HSEsol gives rhombohedral Ca₂SbI in R3̄m a calculated VBM–CBM gap of 1.67 eV.